## Σ17 (410)[001] symmetric tilt grain boundary in rock-salt TiC
r2SCAN meta-GGA results
shortest C-C distance: 1.40 Å
shortest C-Ti distance: 1.98 Å
shortest Ti-Ti distance: 2.81 Å

## the Σ21 (4-21)[11-2] symmetric tilt grain boundary in diamond-cubic C
r2SCAN meta-GGA results
shortest C-C distance: 1.46 Å

## (11-24) twin boundary in WC-type WC
r2SCAN meta-GGA results
remark: a lower structure may exist
shortest C-C distance: 1.46 Å
shortest C-W distance: 2.11 Å
shortest W-W distance: 2.64 Å